DFT results

At the PBEsol+D3(BJ) level, SrPbSn₂O₆ (R3) (-0.8% uniaxial strain along [0001]) shows a calculated lowest direct band-gap energy E_dir of 2.537 eV.